With RPBE, we obtain for the (001) surface of Ti22N29 (C2/m) an adsorption energy of Cl by RPBE of -0.52 eV.